ZrMo$_{4}$, slab model of the (100) surface, ~7 Å thick ({210} of the parent cubic lattice); HSE12s+SOC; electronic DOS in a window of about ±0.2 eV centered on the Fermi energy: 0.704 states/eV per atom
Sr$_{2}$Ag (space group I4/mcm, No. 140); PBEsol; electronic DOS in a window of about ±0.2 eV centered on the Fermi energy: 0.848 states/eV per atom
HfZr$_{2}$N (space group R$\bar{3}$m, No. 166); LDA; electronic DOS in a window of about ±0.2 eV centered on the Fermi energy: 1.077 states/eV per atom; average v$_{F}$: 2.818 10⁵ m/s
(010) La$_{6}$SbTe$_{3}$S$_{2}$ surface (space group C2/m, No. 12), 19.6 Å thick; HSE06; electronic DOS in a window of about ±0.2 eV centered on the Fermi energy: 0.436 states/eV per atom
Nb$_{2}$RhCo (space group P4/mmm, No. 123); HSE06; electronic DOS in a window of about ±0.2 eV centered on the Fermi energy: 0.725 states/eV per atom
Co$_{4}$Pt (space group I4/m, No. 87); PBEsol+SOC; electronic DOS in a window of about ±0.2 eV centered on the Fermi energy: 1.117 states/eV per atom; largest local magnetic moment (spin contribution): 1.654 μ_B; magnitude of the largest atomic orbital magnetic moment: 0.073 μ_B
(10$\bar{1}$0) NiAs-type AlP surface (space group P6$_{3}$/mmc, No. 194), 9.3 Å thick; HSE06; electronic DOS in a window of about ±0.2 eV centered on the Fermi energy: 0.097 states/eV per atom
Ti2Mo5 (space group R-3m), (0001) surface, 12.7 Å film; HSE06; electronic DOS in a window of about ±0.2 eV centered on the Fermi energy: 0.653 states/eV per atom
(110) Au$_{5}$Ga$_{2}$Ge$_{2}$ surface (space group C2/m, No. 12), 10.5 Å thick; BEEF-vdW; electronic DOS in a window of about ±0.2 eV centered on the Fermi energy: 0.355 states/eV per atom
BaMnFeP$_{2}$, slab model of the (100) surface, ~8 Å thick; vdW-DF2; electronic DOS in a window of about ±0.2 eV centered on the Fermi energy: 0.692 states/eV per atom; spin polarization near E$_{F}$: -49.67 %; largest local magnetic moment (spin contribution): 2.710 μ_B
(001) Hf$_{6}$Fe$_{5}$Ni surface (space group Immm, No. 71), 19.8 Å thick; PBEsol; electronic DOS in a window of about ±0.2 eV centered on the Fermi energy: 0.767 states/eV per atom
Pd$_{3}$Au$_{4}$ (space group Immm, No. 71); optB88-vdW; electronic DOS in a window of about ±0.2 eV centered on the Fermi energy: 0.532 states/eV per atom
Sc$_{3}$SeS$_{2}$ (space group Immm, No. 71); LDA; electronic DOS in a window of about ±0.2 eV centered on the Fermi energy: 0.552 states/eV per atom
(100) PtAgCu$_{2}$ surface (space group I4/mmm, No. 139), 8.0 Å thick; HSE06 (remark: doubtful); electronic DOS in a window of about ±0.2 eV centered on the Fermi energy: 0.263 states/eV per atom
YFe$_{4}$Sn$_{6}$, slab model of the (001) surface, ≈9-Å-thick layer, indices in the ordered crystal's lattice basis; r2SCAN; electronic DOS in a window of about ±0.2 eV centered on the Fermi energy: 0.653 states/eV per atom; spin polarization near E$_{F}$: -44.12 %; largest local magnetic moment (spin contribution): 2.541 μ_B
(100) V$_{2}$Sn surface (space group I4/mmm, No. 139), 6.5 Å thick; HSE06 (remark: doubtful); electronic DOS in a window of about ±0.2 eV centered on the Fermi energy: 0.499 states/eV per atom
NbW$_{2}$Mo$_{2}$S$_{10}$ (space group Cm, No. 8), isolated sheet, 2-layer; HSEsol; electronic DOS in a window of about ±0.2 eV centered on the Fermi energy: 0.175 states/eV per atom
(100) IrZn$_{8}$ surface (space group I4/mmm, No. 139), 16.3 Å thick; HISS; electronic DOS in a window of about ±0.2 eV centered on the Fermi energy: 0.258 states/eV per atom
(101) Pt$_{2}$Ag$_{3}$ surface (space group I4/mmm, No. 139), 5.5 Å thick; HSE12 (remark: doubtful); electronic DOS in a window of about ±0.2 eV centered on the Fermi energy: 0.295 states/eV per atom
(111) Co$_{3}$Ni surface (space group Pm$\bar{3}$m, No. 221), 6.0 Å thick; mBEEF (remark: doubtful); electronic DOS in a window of about ±0.2 eV centered on the Fermi energy: 0.734 states/eV per atom; spin polarization near E$_{F}$: -77.55 %
MoPtPdNi (space group P4mm, No. 99); EV93; electronic DOS in a window of about ±0.2 eV centered on the Fermi energy: 0.833 states/eV per atom; average v$_{F}$: 4.078 10⁵ m/s
(10$\bar{1}$1) PdAu$_{2}$Zn$_{2}$ surface (space group R$\bar{3}$m, No. 166), 10.8 Å thick; PBEsol; electronic DOS in a window of about ±0.2 eV centered on the Fermi energy: 0.202 states/eV per atom
Zr$_{2}$Sn (space group P6$_{3}$/mmc, No. 194); HISS (remark: doubtful); electronic DOS in a window of about ±0.2 eV centered on the Fermi energy: 0.212 states/eV per atom
WRh$_{2}$Cu, slab model of the (100) surface, ~8 Å thick ({110} of the parent tetragonal lattice), outermost Cu replaced by Co; r2SCAN; electronic DOS in a window of about ±0.2 eV centered on the Fermi energy: 0.952 states/eV per atom; spin polarization near E$_{F}$: -2.36 %; largest local magnetic moment (spin contribution): 1.950 μ_B